| Crystal | Symmetry | lab value | Theory | Result |
|---|---|---|---|---|
| B19 TiPd | Pmma | - | r2SCAN+D4 | formation energy -0.55 eV/atom |
| B2 CsBr | - | C44 = 7.47 GPa (single crystal, 300 K) | vdW-DF3-opt2 | elastic constant C33 32.7 GPa; elastic constant C44 10.5 GPa; elastic constant C66 10.5 GPa |
| alpha-ThSi2-type LaSi2 | I41/amd | - | r2SCAN+D4 | volume 21.6 Å³/atom |
| tetragonal GdC2 | #139 | - | r2SCAN meta-GGA | volume 14.6 Å³/atom |